Calculated properties

formula & symmetry & theory & bulk modulus B$_0$ [GPa] \\
\hline
SrCaHf2O4F4 & Pm & SevenNet-l3i5 (machine-learned potential) & 121 \\
Al6Sb5P & Cm & MACE-MPA-0+D3(BJ) (machine-learned potential) & 63 \\
CsAuO & I4/mmm & SevenNet-l3i5 (machine-learned potential) & 23 \\
Fe2Co3ZnO8 & Imm2 & MACE-MPA-0 (machine-learned potential) & 131 \\
Sn$_3$PbF$_8$ & Pm-3m & PBEsol & 79 \\
Bi$_2$SbAsSeTe$_5$ & Pm & PET-OMAD-S+D3(BJ) (machine-learned potential) & 47 \\
CoCu & P6$_3$/mmc & PBEsol & 198 \\
Hf4Se7Te & Pm & SevenNet-0+D3(BJ) (machine-learned potential) & 38 \\